First-principles data

A Zn atom (bonded to 4 O and 1 H; to 5 O without the defect; 1.93 Å from the defect) at an O vacancy holding one H (charge +1; as H on metal; the missing O was bonded to 2 In and 2 Zn; nearest metals Zn at 1.7 Å, Zn at 2.0 Å, In at 2.1 Å, In at 3.0 Å and In at 3.5 Å) in amorphous InGaZnO4 quenched at 270 K/ps was studied in r2SCAN meta-GGA (remark: such values missed their lab check; a learned potential made the glass), where its zinc-67 quadrupolar coupling C_Q equals 24.5 MHz and its asymmetry η_Q of the quadrupole coupling tensor equals 0.22. Within LAK on r2SCAN geometries, a Zn atom (bonded to 4 O; to 5 O without the defect; 3.62 Å from the defect) at an O vacancy holding two H (charge +2; as one H on metal and a hydroxyl; the missing O was bonded to 1 In, 1 Ga and 2 Zn; nearest metals Ga at 1.9 Å, Zn at 2.0 Å, Zn at 2.2 Å, In at 3.1 Å and Ga at 3.5 Å) in amorphous In-Ga-Zn oxide (In:Ga:Zn = 1:3:6) (remark: such values missed their lab check; a learned potential made the glass; the sign means little, as η is near 1) is found to have a zinc-67 quadrupolar coupling C_Q of 18.9 MHz. A Zn atom (bonded to 4 O; 3.98 Å from the defect) at an O vacancy (charge 0; the missing O was bonded to 4 Zn; nearest metals Zn at 1.5 Å, Zn at 1.6 Å, Zn at 2.3 Å, Zn at 2.4 Å and Zn at 3.6 Å) in amorphous gallium zinc oxide with an atomic Ga:Zn ratio of 1:5 was studied in HSE06 on r2SCAN geometries (remark: such values missed their lab check; a learned potential made the glass), where its zinc-67 quadrupolar coupling C_Q equals 29.6 MHz. Within r2SCAN meta-GGA, a Zn atom (bonded to 5 O; to 4 O without the defect; 3.55 Å from the defect) at an O vacancy holding one H (charge -1; as H on metal; the missing O was bonded to 2 In and 2 Zn; nearest metals Zn at 1.5 Å, In at 2.1 Å, In at 2.2 Å, Zn at 2.4 Å and In at 3.4 Å) in a-InGaZnO (In:Ga:Zn = 2:1:1) (remark: such values missed their lab check; a learned potential made the glass; it may ionize in a larger cell; metals trap two of the electrons, and in HSE06 such forms are almost never as stable as charge +1) is found to have a zinc-67 quadrupolar coupling C_Q of 15.3 MHz and an asymmetry η_Q of the quadrupole coupling tensor of 0.44. A Zn atom (bonded to 4 O at 1.93 to 1.99 Å) in a-InGaZnO (In:Ga:Zn = 2:1:3) (defect-free, quenched sample 1) was studied in HSE06 on r2SCAN geometries (remark: such values missed their lab check; a learned potential made the glass), where its zinc-67 quadrupolar coupling C_Q equals -15.1 MHz. A Zn atom (bonded to 4 O; 3.48 Å from the defect) at interstitial H (charge -1; as a hydroxyl; nearest metals Zn at 2.3 Å, Zn at 2.6 Å, Zn at 2.6 Å, Zn at 2.6 Å and Zn at 2.7 Å) in amorphous indium zinc oxide with an atomic In:Zn ratio of 1:2 was studied in LAK on r2SCAN geometries (remark: such values missed their lab check; a learned potential made the glass; it may ionize in a larger cell; metals trap two of the electrons, and in HSE06 such forms are almost never as stable as charge +1), where its zinc-67 quadrupolar coupling C_Q equals -7.6 MHz. A Zn atom (bonded to 3 O; to 4 O without the defect; 1.65 Å from the defect) at an O vacancy (charge 0; the missing O was bonded to 1 Ga and 2 Zn; nearest metals Ga at 1.5 Å, Zn at 1.6 Å, Zn at 1.7 Å, Zn at 3.2 Å and Ga at 3.3 Å) in amorphous In-Ga-Zn oxide (In:Ga:Zn = 1:1:2) was studied in LAK on r2SCAN geometries (remark: such values missed their lab check; a learned potential made the glass), where its zinc-67 quadrupolar coupling C_Q equals 17.6 MHz. A Zn atom (bonded to 5 O at 1.96 to 2.34 Å) in a-InGaZnO (In:Ga:Zn = 4:2:3) (defect-free, quenched sample 2) was studied in r2SCAN meta-GGA (remark: such values missed their lab check; a learned potential made the glass), where its zinc-67 quadrupolar coupling C_Q equals -14.0 MHz and its asymmetry η_Q of the quadrupole coupling tensor equals 0.66. A Zn atom (bonded to 5 O at 1.94 to 2.32 Å) in amorphous In-Ga-Zn oxide (In:Ga:Zn = 3:1:1) (defect-free, quenched sample 3) was studied in LAK on r2SCAN geometries (remark: such values missed their lab check; a learned potential made the glass), where its zinc-67 quadrupolar coupling C_Q equals -11.0 MHz. Within HSE06 on r2SCAN geometries, a Zn atom (bonded to 4 O; 2.68 Å from the defect) (the higher in coupling of 2 such) at interstitial H (charge +1; as a hydroxyl; nearest metals Zn at 2.5 Å, Zn at 2.5 Å, Zn at 2.5 Å, Zn at 2.6 Å and Zn at 2.7 Å) in amorphous indium zinc oxide with an atomic In:Zn ratio of 1:3 (remark: such values missed their lab check; a learned potential made the glass) is found to have a zinc-67 quadrupolar coupling C_Q of 20.3 MHz. A Zn atom (bonded to 3 O; to 4 O without the defect; 2.83 Å from the defect) at an O vacancy holding two H (charge +2; as one H on metal and a hydroxyl; the missing O was bonded to 1 In and 3 Zn; nearest metals Zn at 1.9 Å, Zn at 2.2 Å, In at 2.3 Å, Zn at 2.8 Å and Zn at 3.1 Å) in amorphous indium zinc oxide with an atomic In:Zn ratio of 1:5 was studied in r2SCAN meta-GGA (remark: such values missed their lab check; a learned potential made the glass), where its zinc-67 quadrupolar coupling C_Q equals 45.9 MHz and its asymmetry η_Q of the quadrupole coupling tensor equals 0.51. Within HSE06 on r2SCAN geometries, a Zn atom (bonded to 5 O; to 6 O without the defect; 3.96 Å from the defect) at interstitial H (charge +1; as a hydroxyl; nearest metals In at 2.4 Å, In at 2.6 Å, Ga at 2.7 Å, In at 3.1 Å and In at 3.3 Å) in a-InGaZnO (In:Ga:Zn = 2:2:1) (remark: such values missed their lab check; a learned potential made the glass; includes a lasting rearrangement of the glass; the sign means little, as η is near 1) is found to have a zinc-67 quadrupolar coupling C_Q of 19.3 MHz.